DFT results

amorphous indium gallium zinc oxide with an atomic ratio of In:Ga:Zn = 5:1:6, O atom (neighbours Zn at 1.95 Å (which has 4 O), Zn at 2.03 Å (4 O), Zn at 2.10 Å (4 O), In at 2.12 Å (4 O); 2.12 Å from the defect) at an O vacancy (charge +2; the missing O was bonded to 2 In and 2 Zn; nearest metals Zn at 2.0 Å, Zn at 2.4 Å, In at 2.4 Å, In at 2.7 Å and Zn at 3.0 Å), broadened by 1 eV, energy scale aligned to the experimental peak of ZnO
functional: LAK with a full core hole on r2SCAN geometries
remark: not checked against measurements; a learned potential made the glass
maximum cross-section σ_max of the 1st of 4 O K-edge absorption peaks: 0.76 Mb
X-ray absorption cross-section σ at the 2nd of 4 O K-edge peaks: 0.87 Mb
peak absorption cross section σ_peak at the oxygen K edge (3rd peak out of 4): 0.75 Mb
O K-edge NEXAFS peak height (absolute cross section, 4th of 4 peaks): 0.54 Mb

amorphous InGaZnO4 (cooled at 3 K/ps), O atom (neighbours Ga at 1.88 Å (which has 4 O), Ga at 1.92 Å (3 O), Zn at 1.98 Å (4 O), Zn at 2.19 Å (4 O); 2.12 Å from the defect) at an O vacancy (charge 0; the missing O was bonded to 1 In, 1 Ga and 1 Zn; nearest metals Ga at 1.5 Å, Zn at 1.8 Å, In at 1.8 Å, In at 3.4 Å and Zn at 3.4 Å), 1 eV broadening, energy scale calibrated to ZnO's measured peak
functional: LAK with a full core hole on r2SCAN geometries
remark: not checked against measurements; a learned potential made the glass
maximum cross-section σ_max of the 1st of 2 O K-edge absorption peaks: 1.04 Mb
X-ray absorption cross-section σ at the 2nd of 2 O K-edge peaks: 0.66 Mb

Ga2O3 in the amorphous state, O atom (neighbours Ga at 1.86 Å (which has 4 O), Ga at 1.87 Å (4 O), Ga at 1.89 Å (5 O)), undefected host, quenched structure no. 1, broadening width 1 eV, energies corrected to reproduce the experimental peak in ZnO
functional: r2SCAN with half a core hole
remark: not checked against measurements; a learned potential made the glass
maximum cross-section σ_max of the 1st of 3 O K-edge absorption peaks: 1.36 Mb
X-ray absorption cross-section σ at the 2nd of 3 O K-edge peaks: 0.92 Mb
peak absorption cross section σ_peak at the oxygen K edge (3rd peak out of 3): 0.53 Mb

amorphous indium gallium zinc oxide with an atomic ratio of In:Ga:Zn = 1:1:2, O atom (neighbours Ga at 1.82 Å (which has 4 O), Zn at 1.89 Å (4 O), Zn at 2.03 Å (4 O)), undefected host, quenched structure no. 3, broadening width 1 eV, energies corrected to reproduce the experimental peak in ZnO
functional: r2SCAN with a full core hole
remark: not checked against measurements; a learned potential made the glass
cross-section at the top of the only O K-edge NEXAFS peak: 1.24 Mb

In2O3 in the amorphous state, O atom (of a hydroxyl; neighbours In at 2.19 Å (which has 5 O), In at 2.25 Å (5 O), In at 2.54 Å (6 O); H at 0.978 Å; 0.98 Å from the defect) at interstitial H (charge +1; as a hydroxyl; nearest metals In at 2.6 Å, In at 2.6 Å, In at 2.6 Å, In at 3.1 Å and In at 3.5 Å), broadened by 1 eV, energy scale aligned to the experimental peak of ZnO
functional: LAK with a full core hole on r2SCAN geometries
remark: not checked against measurements; a learned potential made the glass
maximum cross-section σ_max of the 1st of 2 O K-edge absorption peaks: 1.66 Mb
X-ray absorption cross-section σ at the 2nd of 2 O K-edge peaks: 0.80 Mb

amorphous indium gallium zinc oxide with an atomic ratio of In:Ga:Zn = 10:1:1, O atom (neighbours Ga at 1.89 Å (which has 5 O), In at 2.16 Å (6 O), In at 2.26 Å (6 O), In at 2.33 Å (6 O)), undefected host, quenched structure no. 3, broadening width 1 eV, energies corrected to reproduce the experimental peak in ZnO
functional: r2SCAN with a full core hole
remark: not checked against measurements; a learned potential made the glass
maximum cross-section σ_max of the 1st of 4 O K-edge absorption peaks: 0.93 Mb
X-ray absorption cross-section σ at the 2nd of 4 O K-edge peaks: 0.80 Mb
peak absorption cross section σ_peak at the oxygen K edge (3rd peak out of 4): 0.57 Mb
O K-edge NEXAFS peak height (absolute cross section, 4th of 4 peaks): 0.39 Mb

a-InGaO (In:Ga = 1:1), O atom (neighbours Ga at 1.89 Å (which has 5 O), Ga at 1.92 Å (4 O), In at 2.26 Å (6 O), In at 2.26 Å (5 O)), undefected host, quenched structure no. 4, broadening width 1 eV, energies corrected to reproduce the experimental peak in ZnO
functional: r2SCAN with half a core hole
remark: not checked against measurements; a learned potential made the glass
maximum cross-section σ_max of the 1st of 4 O K-edge absorption peaks: 0.74 Mb
X-ray absorption cross-section σ at the 2nd of 4 O K-edge peaks: 0.96 Mb
peak absorption cross section σ_peak at the oxygen K edge (3rd peak out of 4): 1.15 Mb
O K-edge NEXAFS peak height (absolute cross section, 4th of 4 peaks): 0.93 Mb

amorphous indium gallium zinc oxide with an atomic ratio of In:Ga:Zn = 1:1:4, O atom (neighbours Ga at 1.81 Å (which has 4 O), Zn at 1.94 Å (4 O), Ga at 1.98 Å (4 O); 2.94 Å from the defect) at an O vacancy (charge 0; the missing O was bonded to 1 In, 1 Ga and 2 Zn; nearest metals Ga at 1.6 Å, Zn at 1.7 Å, In at 2.4 Å, Zn at 2.6 Å and Zn at 3.3 Å), broadened by 1 eV, energy scale aligned to the experimental peak of ZnO
functional: r2SCAN with a full core hole
remark: not checked against measurements; a learned potential made the glass
maximum cross-section σ_max of the 1st of 3 O K-edge absorption peaks: 0.73 Mb
X-ray absorption cross-section σ at the 2nd of 3 O K-edge peaks: 1.08 Mb
peak absorption cross section σ_peak at the oxygen K edge (3rd peak out of 3): 0.39 Mb